Calculated properties

PBEsol predicts that SnSi4Ge5 (Cm, no. 8) (+1.6% uniaxial strain along [001]) has a calculated minimum direct band gap of 0.498 eV.
r²SCANh gives AlN a calculated minimum direct band gap of 5.585 eV. As measured, it has a band gap of 6.2 eV (2H, direct).
BLYP predicts that wolframite-type ScTaO4 (P2/c) (-4.5% biaxial strain in the (001) plane, other dimensions held) has a calculated minimum direct band gap of 3.995 eV.
GW (G0W0 from PBE) predicts that Hf2PtNiGe2 (P-4m2, no. 115) has a calculated minimum direct band gap of 1.106 eV.
LDA predicts that GeF2 (Pnma, no. 62) (-0.75% biaxial strain in the (001) plane) has a calculated minimum direct band gap of 4.227 eV.
GW (G0W0 from PBE) gives zinc blende CdS (F-43m, no. 216) a calculated minimum direct band gap of 2.209 eV. When it is measured, the band gap is 2.4 eV (zincblende, 300 K, direct).
HSE06@PBE predicts that a two-dimensional crystal of GaTe (on the lattice of GaSe) has a calculated minimum direct band gap of 2.976 eV.
revTPSS predicts that PbSnAs2 (R3m, no. 160) has a calculated minimum direct band gap of 0.446 eV.